Computed values

Rb₂LiCl₃ (space group Cmcm, orthorhombic) by r2SCAN+rVV10 shifted to the HSE06 gap => onset of direct absorption at 1 per μm 6.71 eV, computed onset above band gap 0.13 eV, onset of direct absorption at 10 per μm 7.69 eV, direct absorption at 589 nm 0.00 per μm, efficiency of an ideal solar cell 0.5 μm thick by direct absorption 0.0 %
La₂Mg₆Ga₃ (space group P-62m, hexagonal) by DFT (r2SCAN) => bulk modulus 48 GPa
KIBrF (space group R3m, rhombohedral) by r2SCAN+rVV10 => quadrupole coupling size (I) 3109 MHz, highest NQR line (I) 933 MHz, field gradient Vzz (Br) 55.8 ×10²¹ V/m², field gradient's asymmetry (Br) 0.00, quadrupole coupling size (Br) 417 MHz, highest NQR line (Br) 208 MHz
Cs₃Ag₂CaBr₉ (space group P-3m1, trigonal) by r2SCAN+rVV10 => interband ε2 (0.5 eV) 22, interband ε2 (0.75 eV) 13, interband ε2 (1 eV) 5.1, interband ε2 (1.25 eV) 1.5, interband ε2 (1.5 eV) 1.6, interband ε2 (2 eV) 2.8